According to MACE-MPA-0 (machine-learned potential), Nb_Ta^{×} (6-fold site) in Ta2NbN3 (P-6) (supercell size: 36 atoms, reference: pure elements) has a formation energy of 0.1 eV. According to PBEsol, Vac_Ru^{×} in NbRu2Ir (P4/mmm) (supercell size: 32 atoms, reference: pure elements) has a formation energy of 2.7 eV. According to MACE-MPA-0+D3(BJ) (machine-learned potential), Vac_S^{×} (site 3 of 4) in ordered In0.25Ga0.75S (P3m1) (supercell size: 32 atoms, reference: pure elements) has a formation energy of 3.1 eV. At the PET-MAD-S 1.6 (machine-learned potential) level, La_i^{×} in LaAsTe (Pnma) (supercell size: 24 atoms, reference: pure elements) shows a formation energy of 1.7 eV. According to PBE, Vac_Bi^{×} in LuBi2O4Cl (P4/mmm) (supercell size: 32 atoms, reference: pure elements) has a formation energy of 6.6 eV. At the PET-OMat-S (machine-learned potential) level, Vac_Li^{×} (next to 1 Br and 5 Cl) in ordered LiCl0.75Br0.25 (C2/m) (32-atom supercell under +3% (001) biaxial strain ({311} of the parent cubic lattice), pure-element chemical potentials) shows a formation energy of 3.4 eV. According to PBEsol, Vac_Cd^{×} in hawleyite (cadmium sulfide) (supercell size: 32 atoms, chemical potential limit: S-rich) has a formation energy of 2.8 eV. At the MACE-MPA-0 (machine-learned potential) level, a neutral Nb-on-Ta antisite (site 1 of 2) in Ta2NbWC4 (P3m1) (32-atom cell, from the pure elements) shows a formation energy of 0.2 eV.